Simulation summary

| Compound | Space group | Method | Remark | Average electron effective mass [m_e] |
|---|---|---|---|---|
| Al3GaSe4TeS | Pm | PBEsol | - | 0.38 |
| Fr5Br2I3 | C2/m | HISS+SOC | - | 0.33 |
| AgAu3Hg4Se4 | P-1 | r²SCAN | doubtful: it relaxed to a cell whose proportions differ from the given one's by over 8% | 0.26 |
| B4P3N | Imm2 | HSE06 | - | 0.37 |
| MgZnSiGeO6 | Cm | LDA | - | 0.31 |
| Si3GeS4 | Cm | r2SCAN+D3(BJ)-ATM | doubtful: the gap is so narrow that the bands may be inverted | 0.26 |
| MgHfO3 | R-3 | r²SCAN | - | 2.13 |
| K2TlInAu4I8 | P222 | WC | doubtful | 0.62 |